DD-RSH-CAM gives a Zn_Ga center in ordered Ga0.125Al0.875N (Cm, no. 8) (alloy with an ordered atomic arrangement) (remark: a lower state may be missing; this method missed its lab check on levels) a FWHM at 300 K of the luminescence from electron capture by a centre of charge 0 of 0.61 eV.

HSE06-D3(BJ)//r²SCAN+rVV10 predicts that the reaction O-[C8H11O2Si]* + MoCl5 → O-MoCl4* + [C8H11O2Si]Cl at a full inhibitor layer of trimethoxy(phenyl)silane (bound by SiPh(OMe)3 + H* → SiC8H11O2* + CH4O; 2.1 per nm²), less one molecule per cell, on a-SiO2 with an OH site density of 4.1 sites/nm² (supercell area of 1.45 nm²) (remark: not checked against measurements; one patch of a glass that a learned potential made; the reference layer relaxed to a lower form; the slab has a lower form) has a transition-state level, with the zero of energy at the separated reactants of 1.32 eV, a ΔE‡ (from the adsorbed state) of 2.66 eV, a final-state energy with products adsorbed, relative to reactants at infinite separation of -0.15 eV and an energy of the separated products relative to the separated reactants of 0.28 eV.

DFT-r2SCAN gives a Si_Hf center in HfO2 (Pca21, no. 29) (remark: this charge state isn't settled) a net atomic charge of Si from Bader analysis, defect charge state +4 of 3.31 e, a net atomic charge of Si from Bader analysis, defect charge state +2 of 3.30 e and a net atomic charge of Si from Bader analysis, defect charge state +1 of 3.30 e.

ωB97M-V/SMD//B3LYP-D4 with 12 explicit outer waters gives the [Al(C2O4)(OH)(H2O)3] species in an aqueous medium (octahedral, singlet, ligand bound by 2 carboxyl O; ligand, in any protonation state: oxalate) a net intrinsic atomic orbital charge of the outer-sphere water molecules of 0.09 e.

optB88-vdW//r²SCAN+rVV10 predicts that the reaction TiCl4 → TiCl3* + Cl* at a full inhibitor layer of acetic acid (bound by AcOH → C2H3O2* + ½ H2; 7.6 per nm²) on clean (0001) surface of ruthenium (supercell area of 1.57 nm²) (remark: not checked against measurements; the inhibitors move aside, over an unknown barrier) has a transition-state level, with the zero of energy at the separated reactants of 1.54 eV, an ETS(inhibited) − ETS(uninhibited), each at its best site of 4.21 eV and a final-state energy with products adsorbed, relative to reactants at infinite separation of 0.63 eV.

DD-RSH-CAM gives interstitial Na in alpha-GeTe (R3m) (remark: a lower state may be missing; a further charge may be stable; this method missed its lab check) a max. stable charge state q of 1 e and a lowest stable net charge of 0.00 e.

r²SCAN with HSE06 band edges gives an O_i center in sellaite (MgF2) (remark: a lower state may be missing; the host's gap may be too narrow) a (0/1+) thermodynamic transition level above the valence band edge of 1.61 eV, a (0/1+) thermodynamic transition level below the conduction band edge of 7.85 eV, a (1-/0) thermodynamic transition level above the valence band edge of 4.67 eV and a (1-/0) thermodynamic transition level below the conduction band edge of 4.80 eV.

optB88-vdW on rev-vdW-DF2 geometries predicts that an ordered monolayer of the amine C8H19N (R-NH2 → RNH2*, R = octyl) on pristine (110) facet of W (packing density 3.54 molecules/nm², 1 per supercell) (remark: not checked against measurements; noisy by about 0.05 eV) has a work function of the bare surface of 5.06 eV.